Q: What does MACE-MPA-0 (machine-learned potential) give for B2Te5 (I4/m, tetragonal)?
A: The lowest optical phonon frequency at Γ (imaginary shown as negative) is 18.00 1/cm.

Q: What does non-SCC DFTB+LJ (tight binding) give for a free-standing 2D crystal of molybdenum disulfide (isotropic in-plane strain of -2.4%)?
A: The lowest optical phonon frequency at Γ (imaginary shown as negative) is 477.9 1/cm.

Q: What does EAM (force field) give for Ti3Mo5 (C2/m)?
A: The lowest optical phonon frequency at Γ (imaginary shown as negative) is 119.9 1/cm.

Task: estimate the LDA result for SiSn (P63mc).
Answer: lowest optical phonon frequency at Γ (imaginary shown as negative) 50.80 1/cm

When unstrained MgS (B1, Fm-3m) is measured, the refractive index is 2.271 (at 589 nm). When unstrained MgS (rock-salt, Fm-3m) is measured, the electronic permittivity is 5.11.
Q: What does r2SCAN give for magnesium sulfide (P3m1, trigonal) (+2% biaxial strain parallel to (0001), zero out-of-plane strain)?
A: The lowest optical phonon frequency at Γ (imaginary shown as negative) is 38.99 1/cm, the ⟨ε∞⟩ is 3.750, the direction-averaged n(0) is 1.937 and the birefringence (ne − no) is 0.001.

Task: estimate the PBEsol result for ordered Hf0.5Zr0.5GeO4 (P-4m2, tetragonal).
Answer: lowest optical phonon frequency at Γ (imaginary shown as negative) 57.20 1/cm, ⟨ε∞⟩ 4.320, direction-averaged n(0) 2.079 and birefringence (ne − no) 0.017

Q: What does PET-MAD-S 1.6+D3(BJ) (machine-learned potential) give for B2NP (P-6m2, hexagonal) (at 3 GPa)?
A: The lowest optical phonon frequency at Γ (imaginary shown as negative) is -181.8 1/cm.

Task: estimate the PET-OMat-S (machine-learned potential) result for ordered PbHg3Se0.5S0.5Te3 (R3m, rhombohedral).
Answer: lowest optical phonon frequency at Γ (imaginary shown as negative) 14.89 1/cm

Q: What does PBEsol give for ordered Al0.75In0.25P (P-43m, cubic) (uniaxially strained by +1% along [001])?
A: The lowest optical phonon frequency at Γ (imaginary shown as negative) is 91.68 1/cm.

Q: What does LDA give for MoSeTe (P-6m2, hexagonal) ((0001) biaxial strain, ε = -1%)?
A: The lowest optical phonon frequency at Γ (imaginary shown as negative) is 30.77 1/cm.

Task: estimate the PBE result for GeSi2N4 (R3m).
Answer: lowest optical phonon frequency at Γ (imaginary shown as negative) 213.7 1/cm and ⟨ε∞⟩ 5.827

Q: What does r2SCAN give for sodium octafluoroprotactinate(V) (I4/mmm, tetragonal) (uniaxially strained by +1.2% along [001])?
A: The lowest optical phonon frequency at Γ (imaginary shown as negative) is 55.03 1/cm, the ⟨ε∞⟩ is 2.184, the direction-averaged n(0) is 1.478 and the birefringence (ne − no) is -0.010.